Within r2SCAN+D3(BJ), ordered SnZr0.5Ti0.5S2Se2 in P-1 is found to have a theoretical density of 4.790 g/cc, an avg. NN distance rNN of 2.552 Å, a lattice parameter a of 7.090 Å, a cell length b of 7.094 Å, a c of 7.314 Å and a mean Zr–neighbor distance (6 nearest neighbors) of 2.642 Å.

ordered Mg0.25Zn0.75S0.5Se0.5 in Pmm2 was studied in PBEsol, where its atomic volume equals 21.6 Å³ per atom.

Within PBEsol, BeCd2SeTe2 in Imm2 is found to have a directionally averaged hole effective mass (harmonic mean) of 0.192 m_0, a Voigt–Reuss–Hill shear modulus of 18.62 GPa, an E_Hill of 49.72 GPa, a Poisson's ratio from the Hill-averaged bulk and shear moduli of 0.335 and a longitudinal sound velocity vl (polycrystalline) of 3.645 km s⁻¹.

A neutral Nb-site vacancy (VNb) in InNb2 in I4/mmm (supercell size: 27 atoms) was studied in HSE06, where its electronic DOS in a window of about ±0.4 eV centered on the Fermi energy equals 0.593 states/eV per atom.

N at the C position (NC) (next to 3 Si and 1 Ta) in C4SiTaTi2 in P3m1 (1 in every 16 substituted) was studied in HSE12s, where its electronic DOS in a window of about ±0.4 eV centered on the Fermi energy equals 0.146 states/eV per atom.

Ag2Te2Se in C2/m was studied in r2SCAN, where its atomic volume equals 26.3 Å³ per atom.

CoFeNi4Pt3 in Cm was studied in r2SCAN, where its electronic DOS in a window of about ±0.4 eV centered on the Fermi energy equals 0.779 states/eV per atom, its spin polarization P close to the Fermi level equals -61.91 %, its Voigt–Reuss–Hill shear modulus equals 92.85 GPa, its E_Hill equals 244.5 GPa, its max. atomic spin moment ms equals 3.273 Bohr magnetons and its energy of mixing ΔE_mix (reference states: Co2Pt3Ni4 and Fe2Pt3Ni4, both in space group C2/m) equals -10.03 meV atom⁻¹.

Within r2SCAN, Co4MnPd in P2/m is found to have a lattice parameter a of 4.384 Å, a cell length b of 2.638 Å and a c of 6.307 Å.